Relaxed structures from a DFT study of these cases:
- N on O's site with added F near the interface of amorphous SiO2 on amorphous InGaZnO4
- N on O's site near the interface of amorphous SiO2 on amorphous InGaZnO4

They can include metastable forms and reference structures, such as a clean host or a free molecule. Learned potentials proposed many of the starting structures, and made any amorphous part.

A periodic cell (Ga20In20NO149Si35Zn20, charge +3), relaxed in r2SCAN:
245
Lattice="11 0 0 0 11 0 0 0 26.3236" pbc="T T T"
Si 9.338 10.116 0.127
O 4.729 10.259 0.139
O 7.646 9.951 0.209
O 6.738 1.878 0.42
Zn 0.45 5.778 0.544
O 1.548 7.465 0.508
O 9.768 0.564 0.572
Zn 8.844 2.17 0.607
O 4.672 3.719 0.598
Ga 6.296 0.142 0.729
O 2.166 2.487 0.755
In 5.389 5.79 0.839
O 2.061 10.385 0.836
O 9.538 6.026 0.96
O 6.545 7.517 1.171
O 10.03 9.038 1.169
In 8.576 7.597 1.753
Ga 0.916 8.741 1.836
Zn 3.02 3.852 1.952
In 1.911 0.985 2.206
O 9.08 3.234 2.217
O 1.086 4.727 2.182
O 6.081 10.754 2.506
O 4.307 5.4 2.636
Zn 4.665 9.327 2.601
O 2.804 8.425 2.776
Ga 10.741 3.587 2.851
O 0.048 7.525 3.109
O 6.033 2.76 3.199
O 0.769 10.215 3.207
O 3.524 10.906 3.325
O 0.512 2.012 3.371
Zn 7.899 2.416 3.448
O 3.191 2.548 3.496
O 8.173 8.502 3.585
Ga 5.555 4.46 3.671
Zn 3.715 6.968 3.701
O 7.046 5.541 3.805
Zn 0.844 5.925 3.809
Zn 7.463 10.256 3.826
In 5.063 1.117 4
Ga 2.324 9.733 4.095
O 8.598 0.787 4.241
O 5.162 8.201 4.303
O 10.444 4.524 4.508
Zn 6.859 7.342 4.646
In 10.702 0.569 4.659
In 9.935 8.184 4.749
O 2.425 6.18 4.946
Ga 2.596 2.203 5.202
In 8.449 4.883 5.24
O 6.247 10.826 5.312
O 4.821 4.528 5.374
O 1.772 0.587 5.497
O 7.384 3.058 5.569
O 2.621 9.006 5.714
O 8.509 6.911 5.795
O 10.164 9.904 5.825
O 4.311 1.834 5.973
Zn 5.114 9.299 6.018
O 0.124 7.023 6.103
Ga 3.222 5.02 6.182
In 8.022 1.081 6.35
O 10.204 1.861 6.283
Zn 10.902 3.664 6.289
Ga 5.686 3.188 6.446
O 1.98 3.567 6.41
Ga 1.844 7.518 6.478
O 6.037 7.957 7.215
O 9.343 4.728 7.254
In 2.063 10.502 7.287
Ga 9.848 6.603 7.427
O 3.012 6.395 7.476
O 6.217 1.692 7.608
O 6.397 4.523 7.731
O 4.2 10.079 7.677
O 4.164 3.977 7.768
Zn 9.954 9.814 7.757
Ga 4.599 0.875 7.854
O 7.946 10.567 7.936
O 1.522 8.621 8.113
Zn 4.926 6.74 8.202
Ga 7.387 8.758 8.162
Zn 10.531 1.68 8.279
O 9.124 8.095 8.284
O 2.85 1.357 8.414
O 8.647 2.109 8.377
Ga 2.467 3.157 8.488
N 5.166 4.778 8.504
O 0.357 10.965 8.457
Ga 8.013 3.852 8.631
O 0.266 6.127 8.7
O 0.627 3.282 8.837
Ga 7.139 1.153 9.272
In 1.968 7.082 9.417
Ga 10.705 4.684 9.666
O 5.125 0.61 9.758
O 8.88 4.982 9.858
O 4.014 7.332 9.944
O 6.753 8.857 9.909
O 6.903 3.009 9.956
In 4.727 9.505 9.958
Zn 0.926 9.806 10.065
O 3.253 3.362 10.283
Zn 5.268 3.937 10.414
In 3.235 1.224 10.83
O 6.193 5.828 10.819
O 2.827 10.175 10.788
O 7.728 0.532 10.903
O 10.297 10.391 10.883
O 1.284 8.107 11.118
In 8.379 9.539 11.148
O 0.447 5.047 11.323
Ga 7.964 5.796 11.303
O 9.753 2.588 11.355
Zn 1.882 3.771 11.618
Ga 4.911 6.837 11.596
Ga 10.564 0.992 11.793
O 1.299 1.781 11.807
O 8.897 7.332 11.75
In 7.734 2.438 11.852
O 4.802 8.631 12.105
O 5.633 2.644 12.245
In 0.161 6.963 12.43
Zn 10.186 3.998 12.645
O 7.854 4.495 12.632
In 2.675 9.044 12.798
O 3.544 1.207 12.952
O 4.459 5.619 12.953
O 7.643 9.53 13.133
O 2.203 6.905 13.332
O 9.909 0.194 13.392
Si 5.039 1.619 13.446
O 5.897 0.24 13.528
O 2.327 4.159 13.451
Ga 5.764 9.296 13.635
O 10.221 5.628 13.715
Zn 8.553 7.903 13.702
O 10.456 8.525 13.667
O 1.355 10.388 13.727
In 6.096 4.207 13.92
Si 3.035 5.581 13.852
In 1.81 1.977 14.005
Zn 7.86 0.234 14.084
O 8.146 2.148 14.082
O 10.78 2.757 14.063
Si 10.819 10.036 14.123
O 6.46 7.653 14.312
O 4.033 9.296 14.519
O 5.09 2.583 14.706
Si 9.444 2.622 14.99
Si 9.719 5.549 15.256
O 3.409 5.64 15.417
O 8.569 6.734 15.394
O 9.063 4.105 15.537
O 6.345 5.285 15.563
Si 6.892 6.761 15.606
O 10.357 10.13 15.685
O 2.066 2.096 15.964
Si 4.009 9.761 16.103
O 9.739 1.637 16.226
O 10.968 5.82 16.199
O 5.394 10.603 16.214
O 7.885 10.873 16.367
O 2.709 10.616 16.475
Si 9.503 0.096 16.66
O 4.381 3.766 17.028
Si 3.555 5.13 16.969
O 6.549 7.49 16.988
Si 2.422 1.085 17.15
O 4.138 8.541 17.129
Si 6.489 0.221 17.223
O 6.271 1.811 17.37
O 2.054 4.954 17.565
Si 0.563 5.563 17.677
Si 4.937 2.575 17.942
O 4.396 6.153 17.907
Si 5.182 7.553 17.875
O 3.75 1.473 18.01
O 1.199 0.997 18.194
O 9.864 10.822 18.188
O 0.609 7.035 18.339
O 10.567 4.59 18.505
O 6.476 10.525 18.677
Si 10.875 0.764 19.069
O 10.018 2.116 19.306
O 5.708 8.095 19.311
O 5.361 3.151 19.397
O 2.639 8.118 19.666
Si 10.316 3.624 19.781
Si 1.188 7.405 19.788
Si 5.877 9.621 19.887
O 4.364 10.009 20.332
O 3.113 4.014 20.392
O 0.263 0.067 20.456
O 0.195 8.43 20.544
O 1.355 6.043 20.629
O 0.645 3.526 20.679
Si 4.694 3.897 20.655
O 9.111 4.188 20.732
O 5.217 5.422 20.863
Si 3.356 8.883 20.91
Si 1.782 4.565 21.095
O 6.756 9.771 21.227
Si 0.624 9.777 21.348
O 2.199 9.664 21.725
O 4.085 7.736 21.818
O 4.961 3.062 22.014
Si 5.014 6.442 22.1
Si 8.829 3.993 22.312
O 6.5 6.95 22.456
O 7.533 3.08 22.563
O 1.956 4.638 22.695
O 10.835 9.876 22.733
Si 6.752 10.388 22.748
O 6.07 0.854 22.789
O 8.916 8.067 22.901
Si 6.099 2.445 22.972
O 10.165 3.412 23.013
O 8.569 5.425 23.122
O 8.323 10.631 23.104
Si 7.867 6.911 23.267
O 4.378 5.582 23.357
Si 9.445 9.524 23.422
O 6.061 9.421 23.83
Si 2.931 5.039 23.896
O 5.753 2.834 24.519
Si 10.587 3.4 24.578
O 2.324 6.326 24.702
O 0.756 2.316 24.838
O 2.982 3.697 24.835
O 7.573 6.962 24.881
O 9.731 9.515 25.009
O 2.818 9.078 25.078
O 3.005 0.902 25.183
O 10.92 4.89 25.18
O 9.148 3.133 25.329
Si 2.261 2.357 25.448
In 8.718 5.241 25.576
In 6.144 8.467 25.599
Si 2.73 7.552 25.673
Si 3.134 10.445 25.921
Si 5.958 3.183 26.077
O 4.29 7.26 26.134
O 6.883 4.534 26.28

A periodic cell (Ga20In20NO149Si35Zn20, charge +2, net moment 1 μB), relaxed in r2SCAN:
245
Lattice="11 0 0 0 11 0 0 0 26.3236" pbc="T T T"
Si 9.329 10.104 0.105
O 4.741 10.28 0.106
O 7.636 9.969 0.204
O 6.723 1.889 0.408
O 9.783 0.568 0.453
Zn 0.466 5.78 0.546
O 1.555 7.482 0.53
Zn 8.841 2.157 0.585
O 4.657 3.756 0.578
Ga 6.284 0.157 0.733
O 2.174 2.521 0.743
O 2.086 10.426 0.847
In 5.401 5.796 0.885
O 9.56 6.028 0.958
O 6.61 7.486 1.165
O 10.023 9.065 1.179
In 8.632 7.584 1.81
Ga 0.918 8.755 1.871
Zn 2.993 3.888 1.975
In 1.913 1.034 2.209
O 9.04 3.236 2.162
O 1.06 4.745 2.188
O 6.061 10.765 2.503
O 4.297 5.416 2.668
Zn 4.642 9.363 2.666
O 2.767 8.471 2.815
Ga 10.669 3.63 2.851
O 5.971 2.804 3.138
O 10.988 7.54 3.107
O 0.756 10.248 3.195
O 0.465 2.044 3.327
O 3.534 10.95 3.344
Zn 7.867 2.481 3.445
O 3.157 2.567 3.494
O 8.142 8.488 3.615
Ga 5.515 4.47 3.746
Zn 3.678 6.992 3.712
Zn 0.77 5.929 3.836
Zn 7.452 10.256 3.799
In 5.08 1.166 4.032
O 7.001 5.532 3.965
Ga 2.302 9.823 4.126
O 8.585 0.779 4.161
O 5.144 8.208 4.312
O 10.329 4.575 4.476
In 10.667 0.597 4.614
Zn 6.848 7.349 4.719
In 9.908 8.198 4.778
O 2.385 6.184 4.925
Ga 2.599 2.216 5.213
O 6.242 10.829 5.31
O 7.363 2.936 5.422
O 1.758 0.587 5.46
O 4.758 4.511 5.458
In 8.301 4.884 5.532
O 2.647 9.055 5.718
O 10.135 9.943 5.811
O 8.535 6.956 5.881
O 4.306 1.874 5.999
Zn 5.091 9.297 6.019
O 0.161 7.11 6.114
O 10.172 1.871 6.247
Zn 10.899 3.679 6.177
Ga 3.135 5.023 6.204
In 8.006 1.056 6.298
O 1.912 3.566 6.347
Ga 5.795 3.3 6.519
Ga 1.882 7.567 6.465
O 6.071 7.929 7.182
O 9.6 4.758 7.291
In 2.049 10.536 7.285
O 6.847 4.633 7.361
O 3.045 6.467 7.423
Ga 9.938 6.647 7.455
O 6.201 1.756 7.612
Zn 9.94 9.858 7.74
O 4.231 10.092 7.661
Ga 4.591 0.905 7.808
O 3.919 4.043 7.923
O 7.923 10.571 7.897
Zn 5.144 6.564 8.133
Ga 7.421 8.742 8.126
Zn 10.494 1.705 8.235
O 1.554 8.672 8.152
O 9.173 8.128 8.325
O 2.827 1.306 8.372
O 8.626 2.13 8.367
O 0.331 10.995 8.45
Ga 2.392 3.066 8.591
Ga 7.999 3.891 8.594
N 4.616 4.833 8.827
O 0.347 6.18 8.75
O 0.595 3.241 8.906
Ga 7.125 1.182 9.247
In 2.09 7.092 9.387
Ga 10.713 4.713 9.621
O 5.123 0.611 9.734
O 8.892 4.978 9.846
O 6.865 3.056 9.924
O 4.096 7.381 9.914
O 6.771 8.846 9.868
In 4.74 9.498 9.876
Zn 0.917 9.746 10.015
O 3.16 3.188 10.377
Zn 5.207 3.886 10.475
O 6.222 5.834 10.8
O 2.836 10.133 10.78
O 7.727 0.535 10.868
In 3.241 1.147 10.896
O 10.31 10.338 10.89
O 1.325 8.068 11.114
In 8.378 9.523 11.094
O 0.406 5.005 11.329
Ga 7.981 5.789 11.278
O 9.743 2.538 11.381
Zn 1.799 3.702 11.65
Ga 4.941 6.848 11.559
O 8.916 7.317 11.74
Ga 10.553 0.942 11.797
In 7.721 2.442 11.811
O 1.278 1.701 11.882
O 4.822 8.628 12.106
O 5.621 2.634 12.231
In 0.164 6.933 12.4
Zn 10.16 3.974 12.642
O 7.856 4.485 12.617
In 2.685 9 12.774
O 4.472 5.615 12.927
O 3.556 1.183 13.014
O 7.647 9.522 13.081
O 2.204 6.874 13.337
O 9.928 0.156 13.413
O 5.921 0.245 13.537
Si 5.055 1.62 13.463
O 2.344 4.13 13.455
Ga 5.775 9.3 13.617
O 10.213 5.612 13.709
Zn 8.556 7.897 13.677
O 10.462 8.483 13.679
Si 3.048 5.556 13.834
O 1.373 10.327 13.751
In 6.109 4.231 13.901
Zn 7.897 0.225 14.016
In 1.794 1.943 14.027
O 8.155 2.139 14.073
O 10.783 2.763 14.087
Si 10.836 9.989 14.137
O 6.5 7.685 14.339
O 4.048 9.288 14.514
O 5.136 2.603 14.706
Si 9.44 2.613 14.995
Si 9.726 5.533 15.25
O 3.435 5.619 15.403
O 8.591 6.728 15.409
O 9.055 4.096 15.547
O 6.351 5.301 15.553
Si 6.921 6.769 15.618
O 10.369 10.103 15.699
O 2.069 2.072 15.985
Si 4.023 9.748 16.094
O 9.736 1.618 16.227
O 10.987 5.788 16.185
O 5.394 10.609 16.219
O 7.892 10.847 16.381
O 2.72 10.591 16.491
Si 9.507 0.076 16.659
O 4.392 3.752 17.029
Si 3.576 5.122 16.955
O 6.582 7.478 17.013
O 4.165 8.525 17.117
Si 6.5 0.211 17.222
Si 2.435 1.059 17.164
O 6.287 1.803 17.378
O 2.076 4.957 17.561
Si 0.579 5.553 17.663
Si 4.95 2.562 17.942
O 4.417 6.141 17.901
Si 5.201 7.542 17.876
O 3.765 1.458 18.016
O 1.224 0.965 18.223
O 9.874 10.81 18.19
O 0.61 7.032 18.316
O 10.59 4.582 18.502
O 6.478 10.518 18.679
Si 10.882 0.748 19.073
O 10.038 2.11 19.298
O 5.706 8.091 19.319
O 5.366 3.141 19.399
O 2.636 8.128 19.643
Si 10.329 3.616 19.777
Si 1.191 7.404 19.764
Si 5.875 9.619 19.889
O 4.36 10.009 20.326
O 3.114 3.987 20.409
O 0.242 0.055 20.472
O 0.196 8.418 20.532
O 1.373 6.037 20.593
O 0.649 3.528 20.689
Si 4.697 3.881 20.659
O 9.113 4.172 20.716
O 5.208 5.411 20.856
Si 3.352 8.88 20.895
Si 1.787 4.569 21.097
O 6.747 9.779 21.231
Si 0.617 9.76 21.351
O 2.195 9.655 21.715
O 4.076 7.728 21.797
O 4.975 3.045 22.014
Si 5.011 6.439 22.088
Si 8.832 3.981 22.299
O 6.497 6.949 22.426
O 7.547 3.05 22.545
O 1.95 4.688 22.693
O 10.839 9.84 22.742
O 6.075 0.842 22.83
Si 6.757 10.376 22.762
O 8.91 8.046 22.861
Si 6.111 2.439 22.983
O 10.174 3.417 23.001
O 8.555 5.412 23.09
O 8.334 10.614 23.098
Si 7.86 6.896 23.245
O 4.38 5.59 23.351
Si 9.439 9.488 23.416
O 6.082 9.389 23.832
Si 2.933 5.059 23.902
O 5.767 2.868 24.515
Si 10.587 3.417 24.571
O 2.348 6.34 24.73
O 0.757 2.334 24.829
O 2.985 3.701 24.809
O 7.573 6.947 24.855
O 9.697 9.434 25.005
O 2.819 9.09 25.094
O 3.004 0.919 25.169
O 10.923 4.907 25.166
O 9.146 3.152 25.312
Si 2.262 2.373 25.442
In 8.715 5.249 25.592
In 6.172 8.464 25.626
Si 2.745 7.571 25.705
Si 3.143 10.467 25.925
Si 5.952 3.205 26.082
O 4.302 7.281 26.176
O 6.888 4.544 26.298

A periodic cell (Ga20In20NO149Si35Zn20, charge +1), relaxed in r2SCAN:
245
Lattice="11 0 0 0 11 0 0 0 26.3236" pbc="T T T"
Si 9.323 10.052 0.131
O 4.757 10.261 0.067
O 7.63 9.929 0.198
O 6.729 1.849 0.359
O 9.775 0.517 0.482
O 4.652 3.709 0.542
O 1.533 7.448 0.522
Zn 8.84 2.116 0.593
Zn 0.439 5.741 0.623
Ga 6.288 0.129 0.737
O 2.156 2.501 0.741
O 2.111 10.422 0.827
In 5.377 5.755 0.874
O 9.527 5.979 0.99
O 6.584 7.448 1.165
O 9.995 8.997 1.201
In 8.59 7.531 1.85
Ga 0.907 8.664 1.916
Zn 2.965 3.853 1.996
In 1.901 0.984 2.208
O 9.03 3.143 2.202
O 1.036 4.695 2.246
O 6.067 10.718 2.496
O 4.287 5.346 2.645
Zn 4.644 9.306 2.684
O 2.743 8.398 2.82
Ga 10.652 3.563 2.897
O 5.984 2.734 3.088
O 10.993 7.431 3.11
O 0.763 10.193 3.163
O 3.53 10.889 3.321
O 0.463 1.98 3.368
Zn 7.866 2.38 3.502
O 3.145 2.505 3.475
Ga 5.535 4.398 3.712
Zn 3.676 6.918 3.715
O 8.144 8.44 3.661
O 6.993 5.499 3.95
Zn 7.398 10.187 3.858
In 5.06 1.131 4.02
Zn 0.758 5.844 3.974
Ga 2.297 9.774 4.13
O 8.583 0.671 4.24
O 5.149 8.134 4.258
O 10.293 4.473 4.525
In 10.661 0.518 4.648
Zn 6.827 7.3 4.797
In 9.928 8.107 4.78
O 2.449 6.097 4.985
Ga 2.575 2.176 5.193
O 6.15 10.771 5.298
O 1.766 0.529 5.439
O 7.293 2.858 5.435
O 4.744 4.41 5.38
In 8.219 4.803 5.549
O 2.746 8.979 5.694
O 10.527 9.765 5.79
O 8.549 6.887 5.884
O 4.262 1.775 5.976
O 0.198 6.901 6.041
Zn 5.014 9.253 5.989
Zn 10.848 3.581 6.229
O 10.147 1.767 6.316
O 1.889 3.521 6.349
Ga 3.237 4.944 6.307
In 7.964 1.045 6.374
Ga 1.921 7.47 6.42
Ga 5.666 3.287 6.621
O 6.065 7.906 7.073
O 6.792 4.609 7.33
O 9.517 4.683 7.306
In 1.993 10.468 7.256
Ga 9.944 6.546 7.412
O 3.133 6.422 7.485
O 6.17 1.66 7.623
O 8.13 10.36 7.624
Ga 4.526 0.859 7.749
Zn 10.036 9.694 7.676
O 4.18 10.038 7.718
O 4.065 3.867 7.847
O 1.401 8.579 7.949
Ga 7.456 8.645 8.038
Zn 4.973 6.773 8.218
Zn 10.394 1.622 8.324
O 9.198 7.993 8.334
O 2.79 1.25 8.37
Ga 2.437 3.052 8.383
O 8.542 2.158 8.453
O 0.322 10.935 8.485
Ga 8.008 4.029 8.61
O 0.36 6.033 8.669
O 0.647 3.124 8.882
Ga 6.931 1.427 9.375
In 1.822 7.21 9.416
Zn 4.99 4.133 9.719
Ga 10.868 4.584 9.667
O 7.035 6.071 9.705
O 6.74 9.03 9.74
O 5.068 0.692 9.759
O 6.709 3.248 9.878
N 5.611 5.999 9.915
In 4.677 9.587 9.88
O 9.1 4.752 9.99
O 3.708 7.65 9.998
Zn 0.882 9.987 10.145
O 3.221 3.317 10.251
O 2.781 10.281 10.841
O 7.655 0.761 10.932
In 3.283 1.29 10.881
O 10.221 10.559 10.904
In 8.303 9.731 10.961
Ga 8.148 5.896 11.141
O 1.152 8.265 11.133
O 0.617 5.111 11.31
Ga 4.796 6.905 11.382
O 9.75 2.688 11.512
Zn 2.072 3.854 11.662
O 8.998 7.414 11.711
In 7.698 2.78 11.782
Ga 10.535 1.089 11.876
O 1.294 1.838 11.909
O 4.825 8.68 12.068
O 5.66 2.593 12.313
In 0.111 7.039 12.415
O 7.459 4.814 12.459
Zn 10.565 3.985 12.687
In 2.671 9.121 12.75
O 4.389 5.774 12.869
O 7.605 9.597 12.928
O 3.576 1.169 13.007
O 2.14 7.025 13.357
O 9.911 0.231 13.46
Si 5.061 1.638 13.518
O 2.321 4.267 13.5
Zn 8.511 8.005 13.607
Ga 5.758 9.35 13.588
O 5.911 0.26 13.69
O 10.186 5.618 13.656
O 10.427 8.558 13.744
Zn 7.89 0.362 13.753
In 5.864 4.325 13.81
Si 3.001 5.714 13.837
O 1.339 10.434 13.787
In 1.811 1.845 14.042
O 8.169 2.261 14.004
O 10.835 2.761 14.176
Si 10.805 10.061 14.191
O 6.544 7.825 14.366
O 4.018 9.337 14.502
O 5.009 2.663 14.733
Si 9.422 2.659 14.991
Si 9.707 5.575 15.21
O 3.442 5.741 15.398
O 8.586 6.768 15.366
O 9.058 4.145 15.544
O 6.313 5.368 15.45
Si 6.922 6.812 15.584
O 10.369 10.179 15.752
O 2.058 2.07 15.994
O 10.972 5.845 16.147
Si 4 9.76 16.094
O 9.632 1.666 16.243
O 5.351 10.624 16.281
O 2.698 10.591 16.529
O 7.861 10.829 16.469
Si 9.453 0.122 16.693
Si 3.565 5.179 16.938
O 4.363 3.8 17.007
O 6.586 7.461 17.014
O 4.149 8.499 17.071
Si 6.473 0.24 17.25
Si 2.427 1.073 17.182
O 6.268 1.841 17.35
O 2.057 5.005 17.519
Si 0.559 5.595 17.627
Si 4.936 2.607 17.909
O 4.407 6.16 17.924
Si 5.2 7.557 17.861
O 3.757 1.5 18.019
O 9.865 10.855 18.217
O 1.227 0.997 18.255
O 0.597 7.065 18.302
O 10.581 4.618 18.478
O 6.432 10.602 18.735
Si 10.877 0.781 19.093
O 10.035 2.147 19.306
O 5.691 8.136 19.296
O 5.367 3.191 19.362
O 2.625 8.155 19.641
Si 10.331 3.658 19.762
Si 1.178 7.432 19.75
Si 5.857 9.649 19.907
O 3.124 4.029 20.397
O 4.346 10.022 20.372
O 0.236 0.087 20.495
O 0.179 8.446 20.515
Si 4.708 3.903 20.639
O 1.365 6.068 20.584
O 0.659 3.561 20.66
O 9.129 4.213 20.719
O 5.229 5.426 20.857
Si 3.337 8.884 20.911
Si 1.791 4.6 21.081
O 6.745 9.764 21.244
Si 0.6 9.776 21.356
O 2.175 9.65 21.732
O 4.061 7.719 21.797
O 4.992 3.039 21.974
Si 5.008 6.44 22.097
Si 8.84 3.985 22.297
O 6.489 6.955 22.447
O 7.562 3.034 22.511
O 1.944 4.697 22.678
O 10.82 9.839 22.745
O 6.076 0.836 22.817
Si 6.749 10.363 22.775
O 8.908 8.033 22.873
Si 6.12 2.433 22.955
O 10.178 3.425 23.008
O 8.54 5.402 23.1
O 8.323 10.597 23.128
O 4.374 5.576 23.345
Si 7.853 6.888 23.264
Si 9.433 9.474 23.439
O 6.066 9.377 23.837
Si 2.921 5.054 23.897
O 5.779 2.876 24.48
Si 10.586 3.401 24.584
O 2.334 6.341 24.705
O 0.757 2.315 24.82
O 2.967 3.695 24.797
O 7.569 6.935 24.871
O 9.71 9.407 25.02
O 2.815 9.073 25.087
O 3.016 0.915 25.151
O 10.919 4.885 25.2
O 9.146 3.12 25.319
Si 2.261 2.359 25.442
In 8.71 5.226 25.606
In 6.151 8.448 25.638
Si 2.726 7.556 25.703
Si 3.155 10.458 25.909
Si 5.955 3.175 26.059
O 4.282 7.253 26.172
O 6.884 4.516 26.293

A periodic cell (FGa20In20NO149Si35Zn20, charge +4), relaxed in r2SCAN:
246
Lattice="11 0 0 0 11 0 0 0 26.3236" pbc="T T T"
O 4.7 10.281 0.053
Si 9.343 10.194 0.156
O 7.673 10.128 0.271
O 6.686 1.919 0.516
Zn 0.355 5.825 0.541
O 1.556 7.458 0.502
O 9.919 0.632 0.687
Zn 8.742 2.185 0.662
O 4.57 3.71 0.653
O 1.927 10.349 0.731
Ga 6.191 0.183 0.767
O 2.042 2.445 0.821
In 5.289 5.805 0.885
O 9.424 6.108 0.934
O 10.001 9.07 1.135
O 6.344 7.728 1.239
In 0.879 0.872 1.675
In 8.48 7.666 1.738
Ga 0.937 8.733 1.812
Zn 2.831 3.803 2.094
O 0.924 4.744 2.106
O 8.956 3.325 2.193
Zn 5.084 8.925 2.446
O 5.917 10.733 2.524
O 4.261 5.538 2.661
O 2.992 8.727 2.674
Ga 10.61 3.648 2.88
O 0.037 7.54 3.012
O 0.688 10.217 3.136
O 5.769 2.843 3.209
O 0.36 2.022 3.313
Zn 7.672 2.619 3.407
O 8.114 8.548 3.545
O 3.109 0.698 3.63
Zn 3.634 7.137 3.659
Ga 5.421 4.563 3.792
O 6.959 5.619 3.807
Zn 0.74 5.916 3.754
Zn 7.482 10.313 3.766
Ga 2.391 10.018 3.915
O 2.831 3.61 4.049
O 8.454 0.955 4.063
In 5.082 1.097 4.083
O 5.165 8.217 4.31
O 10.395 4.533 4.524
In 9.966 8.284 4.641
In 10.515 0.74 4.769
O 2.294 6.374 4.79
Zn 6.845 7.406 4.838
Ga 2.514 2.08 5.003
In 8.402 4.954 5.189
O 6.235 10.81 5.287
O 7.233 3.176 5.513
O 4.814 4.766 5.534
O 2.578 9.226 5.576
O 1.396 0.833 5.742
Ga 2.965 4.883 5.676
O 8.599 6.991 5.723
O 9.765 10.033 5.67
O 4.184 1.88 5.949
Zn 4.94 9.341 5.981
O 0.178 7.344 6.096
In 7.751 1.13 6.183
Ga 1.979 7.625 6.402
O 9.747 1.87 6.47
O 1.807 3.646 6.471
Zn 10.792 3.586 6.477
Ga 5.67 3.517 6.678
O 6.068 7.985 6.985
O 9.331 4.833 7.115
O 3.151 6.332 7.201
Ga 9.911 6.729 7.348
In 1.981 10.59 7.328
O 6.158 1.85 7.58
Zn 9.881 9.888 7.589
O 4.133 10.253 7.569
O 6.496 4.909 7.682
Ga 4.458 1.095 7.762
Zn 5.117 6.398 7.801
F 4.105 3.724 7.887
O 7.823 10.676 7.85
Ga 7.35 8.774 8.024
O 9.096 8.207 8.205
O 1.783 8.617 8.155
Ga 2.162 3.306 8.305
Ga 8.035 4.204 8.387
O 0.202 10.957 8.425
Zn 10.138 1.621 8.509
O 2.783 1.539 8.601
O 0.231 3.213 8.598
O 0.219 6.264 8.608
O 8.274 2.432 9.005
Ga 7.002 0.873 9.13
In 2.215 6.752 9.229
O 5.158 0.532 9.619
O 2.159 4.643 9.601
Ga 10.87 4.76 9.586
O 4.324 7.215 9.643
O 8.962 5.079 9.703
In 4.684 9.414 9.739
O 6.779 8.888 9.768
Zn 0.997 9.462 9.948
O 5.925 3.407 10.038
N 4.916 3.981 10.432
O 2.858 10.098 10.689
O 7.731 0.463 10.788
In 3.309 1.117 10.787
O 3.977 3.213 10.858
O 10.484 10.199 10.907
O 1.565 7.828 11.033
In 8.501 9.433 10.963
Ga 8.333 5.85 11.235
In 7.872 2.508 11.32
O 9.91 2.322 11.373
O 0.257 4.983 11.386
O 6.56 6.069 11.419
Ga 4.971 6.844 11.376
Zn 2.019 3.989 11.453
O 9.204 7.39 11.683
Ga 10.824 0.819 11.768
O 1.484 1.8 11.775
O 4.821 8.625 11.976
O 8.256 4.337 12.325
In 0.282 6.891 12.425
O 6.148 2.686 12.588
Zn 10.216 3.855 12.641
In 2.763 8.95 12.713
O 4.403 5.744 12.801
O 3.787 1.273 12.873
Zn 6.221 4.702 12.886
O 7.739 9.422 12.931
O 10.049 0.136 13.387
O 6.103 0.186 13.45
O 2.386 4.201 13.365
Si 5.273 1.587 13.452
O 2.2 6.935 13.511
Ga 5.871 9.259 13.457
Zn 8.067 0.244 13.634
Zn 8.677 7.887 13.66
O 10.561 8.445 13.734
O 1.462 10.3 13.659
Si 3.108 5.608 13.82
O 10.27 5.568 13.759
In 2.043 2.093 13.909
O 10.914 2.726 14.13
Si 10.948 9.961 14.137
O 6.561 7.683 14.325
O 4.196 9.384 14.42
O 8.269 1.992 14.528
O 5.09 2.261 14.891
O 6.519 5.081 14.861
Si 9.704 2.519 15.159
Si 9.789 5.482 15.274
O 3.557 5.543 15.391
Si 6.93 6.564 15.411
O 8.597 6.614 15.41
In 6.777 3.157 15.535
O 9.129 4.008 15.671
O 10.484 10.098 15.698
O 2.191 2.065 15.898
Si 4.195 9.789 16.007
O 0.022 5.714 16.241
O 5.56 10.657 16.239
O 10.051 1.588 16.417
O 2.89 10.595 16.483
O 8.072 10.89 16.605
Si 9.699 0.031 16.752
O 6.465 6.863 16.91
O 4.361 8.488 16.926
Si 3.596 5.095 16.955
Si 2.538 1.071 17.093
O 4.689 3.86 17.07
Si 6.637 0.228 17.272
O 6.426 1.916 17.363
O 2.11 4.74 17.499
Si 0.644 5.427 17.692
Si 5.216 7.439 17.788
O 3.862 1.511 17.97
Si 5.013 2.597 18.035
O 4.212 6.189 17.982
O 1.363 1.026 18.198
O 0.747 6.9 18.34
O 10.126 10.692 18.255
O 10.639 4.492 18.553
O 6.455 10.685 18.766
Si 0.065 0.724 19.099
O 5.852 8.125 19.122
O 10.121 2.024 19.358
O 5.424 3.092 19.503
O 2.7 8.047 19.677
Si 10.365 3.54 19.839
Si 1.245 7.346 19.793
Si 5.907 9.599 19.846
O 4.392 9.92 20.311
O 3.146 4.019 20.38
O 0.494 0.064 20.493
O 0.255 8.415 20.498
Si 4.705 3.861 20.734
O 1.367 6.016 20.698
O 0.683 3.478 20.753
O 9.129 4.114 20.758
O 5.288 5.359 20.938
Si 3.404 8.803 20.926
Si 1.813 4.535 21.125
O 6.774 9.719 21.198
Si 0.711 9.726 21.354
O 4.146 7.671 21.827
O 2.265 9.546 21.788
O 4.893 3.026 22.099
Si 5.066 6.394 22.161
Si 8.807 3.998 22.341
O 6.535 6.948 22.498
O 7.47 3.144 22.61
O 2.019 4.57 22.716
O 10.88 9.835 22.714
Si 6.795 10.394 22.692
O 6.1 0.853 22.764
Si 6.072 2.433 23.028
O 8.944 8.086 23.028
O 8.371 10.663 22.991
O 10.121 3.385 23.055
O 8.578 5.439 23.169
Si 7.881 6.932 23.343
O 4.409 5.561 23.427
Si 9.479 9.582 23.414
O 6.136 9.435 23.8
Si 2.937 5.041 23.93
O 5.721 2.775 24.588
Si 10.532 3.394 24.619
O 2.276 6.352 24.646
O 0.712 2.325 24.898
O 2.938 3.737 24.921
O 7.52 6.982 24.95
O 2.814 9.084 25.041
O 9.75 9.759 24.997
O 2.961 0.942 25.206
O 10.828 4.893 25.204
O 9.093 3.092 25.366
Si 2.223 2.392 25.508
In 8.636 5.206 25.606
Si 2.699 7.56 25.631
In 6.03 8.498 25.55
Si 3.087 10.461 25.894
Si 5.861 3.196 26.142
O 4.262 7.24 26.064
O 6.775 4.569 26.311
